Calculated properties

According to DFT (r2SCAN), a free-standing 1.78 nm thick (111) film of Ir (space group Fm-3m) (8 atomic layers, with 7.8 O atoms/nm² adsorbed in an ordered layer on the top face) has a relaxed interlayer spacing (layers 1 and 2 from the top) of 2.258 Å, a relaxed interlayer spacing (layers 2 and 3 from the top) of 2.208 Å and a relaxed interlayer spacing (layers 3 and 4 from the top) of 2.230 Å.